formula  system  method  remark  adsorption energy for molecular (undissociated) adsorption, negative if favorable [eV]
clean TiN(100) surface  trimethylgallium adsorbed on a full inhibitor layer of butanethiol (bound by BuSH → C4H9S* + ½ H2; 5.6 per nm²), 1.78 nm² periodic slab model  optB88-vdW//r2SCAN+rVV10  not checked against measurements; its electronic state is in doubt; the reference layer relaxed to a lower form  -0.47
amorphous HfO₂ surface with 6.7 F atoms per nm²  tricarbonyl(trimethylenemethane)ruthenium adsorbed on a full inhibitor layer of butanethiol (bound by BuSH + F* → C4H9S* + HF; 4.2 per nm²), less one molecule per cell,, 1.19 nm² periodic slab model  rev-vdW-DF2//r2SCAN+rVV10  not checked against measurements; one patch of a glass that a learned potential made; the slab has a lower form  -0.64
dried amorphous SiO2, with strained, exposed Si and 1.4 free OH per nm²  bis(cyclopentadienyl)ruthenium adsorbed, 1.45 nm² cell  rev-vdW-DF2//r2SCAN+rVV10  not checked against measurements; one patch of a glass that a learned potential made; the slab has a lower form  -0.73
pristine Ru(0001)  TiBr4 adsorbed on a full inhibitor layer of (dimethylamino)trimethylsilane (bound by SiMe3(NMe2) → SiC5H14N* + ½ H2; 1.9 per nm²), less one molecule per cell,, 1.57 nm² periodic slab model  r2SCAN+rVV10  not checked against measurements  -4.43